Task: estimate the r2SCAN+D3(BJ) result for AgNCO (space group P21/m).
Answer: shortest distance from C to its first shell of neighbours 1.194 Å and longest distance from C to its first shell of neighbours 1.200 Å